DFT results

According to DFT-r2SCAN, an O atom (bonded to 3 In and 1 Ga; 2.43 Å from the defect) at an O vacancy holding one H (charge -1; as H on metal; the missing O was bonded to 2 In and 1 Ga; nearest metals Ga at 1.5 Å, In at 2.0 Å, In at 2.6 Å, In at 3.2 Å and Ga at 3.2 Å) in a-In-Ga-O (cation ratio In:Ga = 2:1) (remark: such values missed their lab check; a learned potential made the glass; it may ionize in a larger cell; metals trap two of the electrons, and in HSE06 such forms are almost never as stable as charge +1) has a quadrupole coupling C_Q of ¹⁷O of 2.36 MHz and a field-gradient asymmetry η of 0.42.
According to LAK on r²SCAN geometries, an O atom (bonded to 3 Ga; 2.44 Å from the defect) at an O vacancy (charge +2; the missing O was bonded to 1 In and 3 Ga; nearest metals Ga at 2.2 Å, Ga at 2.3 Å, Ga at 2.3 Å, In at 2.7 Å and Ga at 3.0 Å) in a-In-Ga-O (cation ratio In:Ga = 1:1) (remark: such values missed their lab check; a learned potential made the glass) has a quadrupole coupling C_Q of ¹⁷O of 6.21 MHz.
According to DFT-r2SCAN, an O atom (bonded to 4 In at 2.09 to 2.60 Å) in a-In–Ga–Zn–O with cation ratio In:Ga:Zn = 10:1:1 (quenched structure 6, no defects) (remark: such values missed their lab check; a learned potential made the glass) has a quadrupole coupling C_Q of ¹⁷O of -2.21 MHz and a field-gradient asymmetry η of 0.59.
According to HSE06 on r²SCAN geometries, an O atom (bonded to 3 Ga; 2.83 Å from the defect) at an O vacancy with one H 3.0 Å away (charge -1; as H on metal; the missing O was bonded to 3 Ga; the metals nearest to the vacant site are Ga at 1.5 Å, Ga at 1.8 Å, Ga at 2.3 Å, Ga at 3.2 Å and Ga at 3.5 Å) in non-crystalline Ga2O3 (remark: such values missed their lab check; a learned potential made the glass; metals trap two of the electrons) has a quadrupole coupling C_Q of ¹⁷O of 6.22 MHz.
At the DFT-r2SCAN level, an O atom (bonded to 2 In and 1 Ga; 3.62 Å from the defect) at an O vacancy holding one H (charge -1; as H on metal; the missing O was bonded to 2 In and 2 Zn; nearest metals In at 1.7 Å, In at 2.1 Å, Zn at 2.3 Å, Zn at 2.3 Å and In at 3.2 Å) in a-In–Ga–Zn–O with cation ratio In:Ga:Zn = 4:2:3 (remark: such values missed their lab check; a learned potential made the glass; metals trap two of the electrons, and in HSE06 such forms are almost never as stable as charge +1) shows a quadrupole coupling C_Q of ¹⁷O of -3.51 MHz and a field-gradient asymmetry η of 0.64.
According to DFT-r2SCAN, an O atom (bonded to 3 In and 1 Zn; 3.12 Å from the defect) at an O vacancy holding one H (charge +1; as H on metal; the missing O was bonded to 4 In; nearest metals In at 2.0 Å, In at 2.4 Å, In at 2.5 Å, In at 2.7 Å and Zn at 3.1 Å) in a-In-Zn-O (cation ratio In:Zn = 5:1) (remark: such values missed their lab check; a learned potential made the glass) has a quadrupole coupling C_Q of ¹⁷O of 3.48 MHz and a field-gradient asymmetry η of 0.50.
At the DFT-r2SCAN level, an O atom (bonded to 3 Zn; 3.15 Å from the defect) at interstitial H (charge -1; as H on metal; nearest metals Zn at 1.8 Å, In at 2.0 Å, In at 2.1 Å, Zn at 2.9 Å and Zn at 2.9 Å) in amorphous In-Zn oxide (In:Zn = 1:2) (remark: such values missed their lab check; a learned potential made the glass; usually not the lowest form at this charge; includes a lasting rearrangement of the glass) shows a quadrupole coupling C_Q of ¹⁷O of 3.94 MHz and a field-gradient asymmetry η of 0.34.
According to DFT-r2SCAN, an O atom (bonded to 2 Ga and 1 Zn; 3.33 Å from the defect) at interstitial H (charge -1; as H on metal; nearest metals Ga at 1.6 Å, Ga at 2.5 Å, Zn at 2.6 Å, Ga at 2.9 Å and Ga at 3.1 Å) in a-Ga-Zn-O (cation ratio Ga:Zn = 2:1) (remark: such values missed their lab check; a learned potential made the glass; usually not the lowest form at this charge) has a quadrupole coupling C_Q of ¹⁷O of 5.86 MHz and a field-gradient asymmetry η of 0.55.
At the LAK on r²SCAN geometries level, an O atom (bonded to 1 Ga and 3 Zn; 3.20 Å from the defect) at an O vacancy (charge 0; the missing O was bonded to 1 Ga and 3 Zn; nearest metals Ga at 1.4 Å, Zn at 1.6 Å, Zn at 2.2 Å, Zn at 2.3 Å and Zn at 3.2 Å) in a-Ga-Zn-O (cation ratio Ga:Zn = 1:2) (remark: such values missed their lab check; a learned potential made the glass; the sign means little, as η is near 1) shows a quadrupole coupling C_Q of ¹⁷O of -2.18 MHz.
According to HSE06 on r²SCAN geometries, an O atom (bonded to 2 In and 2 Zn; 2.72 Å from the defect) (the lower in coupling of 2 such) at an O vacancy holding two H (charge 0; as two H on metals; the missing O was bonded to 3 In and 1 Zn; nearest metals Zn at 2.3 Å, In at 2.3 Å, In at 2.4 Å, In at 2.5 Å and In at 3.0 Å) in a-In–Ga–Zn–O with cation ratio In:Ga:Zn = 1:3:6 (remark: such values missed their lab check; a learned potential made the glass) has a quadrupole coupling C_Q of ¹⁷O of -1.95 MHz.
According to LAK on r²SCAN geometries, an O atom (bonded to 1 In and 2 Ga; 3.22 Å from the defect) at interstitial H (charge -1; as a hydroxyl; nearest metals Ga at 2.4 Å, Ga at 2.5 Å, Ga at 2.7 Å, Ga at 2.8 Å and In at 3.2 Å) in a-In-Ga-O (cation ratio In:Ga = 1:2) (remark: such values missed their lab check; a learned potential made the glass; it may ionize in a larger cell; metals trap two of the electrons, and in HSE06 such forms are almost never as stable as charge +1) has a quadrupole coupling C_Q of ¹⁷O of 4.96 MHz.
According to DFT-r2SCAN, an O atom (bonded to 1 Ga and 2 Zn; to 1 Ga and 3 Zn without the defect; 2.42 Å from the defect) at interstitial H (charge -1; as a hydroxyl; nearest metals Zn at 2.3 Å, Zn at 2.4 Å, Ga at 2.6 Å, Zn at 2.9 Å and Ga at 2.9 Å) in amorphous Ga-Zn oxide (Ga:Zn = 1:1) (remark: such values missed their lab check; a learned potential made the glass; metals trap two of the electrons; includes a lasting rearrangement of the glass) has a quadrupole coupling C_Q of ¹⁷O of 5.53 MHz and a field-gradient asymmetry η of 0.58.
At the HSE06 on r²SCAN geometries level, an O atom (bonded to 3 In and 1 Ga at 1.84 to 2.36 Å) in a-In–Ga–Zn–O with cation ratio In:Ga:Zn = 2:1:1 (quenched structure 8, no defects) (remark: such values missed their lab check; a learned potential made the glass) shows a quadrupole coupling C_Q of ¹⁷O of -2.08 MHz.
At the HSE06 on r²SCAN geometries level, an O atom (bonded to 4 Zn at 1.93 to 1.99 Å) in amorphous Ga-Zn oxide (Ga:Zn = 1:5) (defect-free, quenched sample 4) (remark: such values missed their lab check; a learned potential made the glass) shows a quadrupole coupling C_Q of ¹⁷O of 1.19 MHz.
At the HSE06 on r²SCAN geometries level, an O atom (of a hydroxyl; neighbours Ga at 2.11 Å (which has 6 O), In at 2.27 Å (6 O), In at 2.57 Å (6 O); H at 0.974 Å; 0.97 Å from the defect) at interstitial H (charge +1; as a hydroxyl; nearest metals Ga at 2.4 Å, In at 2.6 Å, In at 2.7 Å, In at 2.8 Å and In at 3.1 Å) in a-In-Ga-O (cation ratio In:Ga = 3:1) (remark: such values missed their lab check; a learned potential made the glass) shows a quadrupole coupling C_Q of ¹⁷O of -5.84 MHz and a field-gradient asymmetry η of 0.32.
At the HSE06 on r²SCAN geometries level, an O atom (bonded to 3 Ga; 3.84 Å from the defect) at interstitial H (charge -1; as a hydroxyl; nearest metals Ga at 2.3 Å, Ga at 2.3 Å, Ga at 2.7 Å, In at 2.8 Å and In at 2.9 Å) in a-In–Ga–Zn–O with cation ratio In:Ga:Zn = 2:3:1 (remark: such values missed their lab check; a learned potential made the glass; metals trap two of the electrons, and in HSE06 such forms are almost never as stable as charge +1) shows a quadrupole coupling C_Q of ¹⁷O of 5.85 MHz.
At the DFT-r2SCAN level, an O atom (bonded to 2 Ga and 2 Zn; 3.21 Å from the defect) at an O vacancy (charge 0; the missing O was bonded to 3 In and 1 Zn; nearest metals In at 1.9 Å, Zn at 1.9 Å, In at 2.1 Å, In at 3.2 Å and Zn at 3.5 Å) in a-In–Ga–Zn–O with cation ratio In:Ga:Zn = 3:2:1 (remark: such values missed their lab check; a learned potential made the glass; it may ionize in a larger cell) shows a quadrupole coupling C_Q of ¹⁷O of 2.99 MHz and a field-gradient asymmetry η of 0.71.
At the DFT-r2SCAN level, an O atom (bonded to 3 In and 1 Ga; 3.27 Å from the defect) at an O vacancy with one H 2.3 Å away (charge -1; as H on metal; the missing O was bonded to 2 In and 1 Ga; the metals nearest to the vacant site are Ga at 1.4 Å, In at 1.8 Å, In at 2.2 Å, Ga at 3.3 Å and Zn at 3.5 Å) in a-InGaZnO4 model prepared by cooling at 3 K/ps (remark: such values missed their lab check; a learned potential made the glass; metals trap two of the electrons, and in HSE06 such forms are almost never as stable as charge +1) shows a quadrupole coupling C_Q of ¹⁷O of 3.77 MHz and a field-gradient asymmetry η of 0.39.
According to HSE06 on r²SCAN geometries, an O atom (bonded to 1 In, 1 Ga and 2 Zn; to 1 In, 1 Ga and 1 Zn without the defect; 2.63 Å from the defect) at interstitial H (charge -1; as H on metal; nearest metals Zn at 1.6 Å, Zn at 1.9 Å, Ga at 2.5 Å, Zn at 2.6 Å and Ga at 3.0 Å) in a-In–Ga–Zn–O with cation ratio In:Ga:Zn = 1:1:2 (remark: such values missed their lab check; a learned potential made the glass; usually not the lowest form at this charge) has a quadrupole coupling C_Q of ¹⁷O of 4.47 MHz.
According to DFT-r2SCAN, an O atom (neighbours Ga at 1.85 Å (which has 4 O), Zn at 1.92 Å (4 O), In at 2.06 Å (4 O); 3.03 Å from the defect) at an O vacancy (charge 0; the missing O was bonded to 1 In, 1 Ga and 1 Zn; nearest metals Ga at 1.7 Å, Zn at 1.7 Å, In at 2.9 Å, Ga at 3.1 Å and Ga at 3.2 Å) in a-In–Ga–Zn–O with cation ratio In:Ga:Zn = 1:2:1 (remark: such values missed their lab check; a learned potential made the glass; includes a lasting rearrangement of the glass) has a quadrupole coupling C_Q of ¹⁷O of 5.89 MHz and a field-gradient asymmetry η of 0.61.
At the LAK on r²SCAN geometries level, an O atom (bonded to 3 Ga; 2.07 Å from the defect) at interstitial H (charge +1; as a hydroxyl; nearest metals Ga at 2.3 Å, Ga at 2.5 Å, Ga at 2.5 Å, Ga at 2.7 Å and Ga at 3.2 Å) in a-In-Ga-O (cation ratio In:Ga = 1:5) (remark: such values missed their lab check; a learned potential made the glass; the sign means little, as η is near 1) shows a quadrupole coupling C_Q of ¹⁷O of -3.82 MHz.
According to HSE06 on r²SCAN geometries, an O atom (bonded to 3 Ga at 1.79 to 1.95 Å) in a-In–Ga–Zn–O with cation ratio In:Ga:Zn = 1:4:1 (quenched structure 4, no defects) (remark: such values missed their lab check; a learned potential made the glass) has a quadrupole coupling C_Q of ¹⁷O of 5.33 MHz.
At the DFT-r2SCAN level, an O atom (bonded to 4 In; 2.82 Å from the defect) at an O vacancy (charge +2; the missing O was bonded to 1 In and 3 Zn; nearest metals Zn at 2.2 Å, In at 2.2 Å, Zn at 2.3 Å, Zn at 2.3 Å and In at 2.8 Å) in a-In–Ga–Zn–O with cation ratio In:Ga:Zn = 5:1:3 (remark: such values missed their lab check; a learned potential made the glass; the sign means little, as η is near 1) shows a quadrupole coupling C_Q of ¹⁷O of -2.40 MHz and a field-gradient asymmetry η of 0.94.
According to DFT-r2SCAN, an O atom (bonded to 2 In and 2 Zn; 3.83 Å from the defect) at an O vacancy holding one H (charge -1; as H on metal; the missing O was bonded to 2 In and 2 Zn; nearest metals Zn at 1.5 Å, In at 1.7 Å, Zn at 2.1 Å, In at 2.5 Å and In at 3.5 Å) in a-In–Ga–Zn–O with cation ratio In:Ga:Zn = 2:1:3 (remark: such values missed their lab check; a learned potential made the glass; it may ionize in a larger cell; metals trap two of the electrons, and in HSE06 such forms are almost never as stable as charge +1) has a quadrupole coupling C_Q of ¹⁷O of -2.25 MHz and a field-gradient asymmetry η of 0.79.
At the DFT-r2SCAN level, an O atom (bonded to 4 Zn at 1.93 to 2.00 Å) in a-In-Zn-O (cation ratio In:Zn = 1:5) (quenched structure 5, no defects) (remark: such values missed their lab check; a learned potential made the glass) shows a quadrupole coupling C_Q of ¹⁷O of -1.75 MHz and a field-gradient asymmetry η of 0.49.
According to DFT-r2SCAN, an O atom (neighbours Zn at 2.02 Å (which has 4 O), In at 2.10 Å (5 O), In at 2.25 Å (6 O), In at 2.28 Å (6 O); 2.65 Å from the defect) at an O vacancy holding one H (charge +1; as H on metal; the missing O was bonded to 3 In and 1 Zn; nearest metals In at 2.0 Å, Zn at 2.2 Å, In at 2.2 Å, In at 2.7 Å and Zn at 3.3 Å) in a-In-Zn-O (cation ratio In:Zn = 2:1) (remark: such values missed their lab check; a learned potential made the glass) has a quadrupole coupling C_Q of ¹⁷O of 2.69 MHz and a field-gradient asymmetry η of 0.68.
At the HSE06 on r²SCAN geometries level, an O atom (bonded to 4 In; 2.68 Å from the defect) at an O vacancy with one H 2.7 Å away (charge -1; as H on metal; the missing O was bonded to 4 In; the metals nearest to the vacant site are In at 1.9 Å, In at 2.3 Å, In at 2.6 Å, In at 2.7 Å and In at 2.8 Å) in a-In–Ga–Zn–O with cation ratio In:Ga:Zn = 3:1:1 (remark: such values missed their lab check; a learned potential made the glass; it may ionize in a larger cell; metals trap two of the electrons, and in HSE06 such forms are almost never as stable as charge +1) shows a quadrupole coupling C_Q of ¹⁷O of 3.31 MHz.
According to DFT-r2SCAN, an O atom (bonded to 2 Ga and 1 Zn; 3.30 Å from the defect) at an O vacancy holding two H (charge 0; as two H on metals; the missing O was bonded to 3 Ga; nearest metals Ga at 1.7 Å, Ga at 1.9 Å, Ga at 2.1 Å, Zn at 2.9 Å and Ga at 3.0 Å) in a-Ga-Zn-O (cation ratio Ga:Zn = 5:1) (remark: such values missed their lab check; a learned potential made the glass) has a quadrupole coupling C_Q of ¹⁷O of 4.62 MHz and a field-gradient asymmetry η of 0.42.
According to HSE06 on r²SCAN geometries, an O atom (bonded to 3 In and 1 Zn; 2.87 Å from the defect) at an O vacancy holding two H (charge +2; as one H on metal and a hydroxyl; the missing O was bonded to 3 In and 1 Zn; nearest metals Zn at 1.8 Å, In at 2.2 Å, In at 2.3 Å, In at 2.8 Å and In at 3.0 Å) in a-In-Zn-O (cation ratio In:Zn = 1:1) (remark: such values missed their lab check; a learned potential made the glass) has a quadrupole coupling C_Q of ¹⁷O of -0.98 MHz.
According to DFT-r2SCAN, an O atom (bonded to 4 Zn at 1.88 to 2.00 Å) in a-In-Zn-O (cation ratio In:Zn = 1:3) (quenched structure 6, no defects) (remark: such values missed their lab check; a learned potential made the glass) has a quadrupole coupling C_Q of ¹⁷O of 1.64 MHz and a field-gradient asymmetry η of 0.20.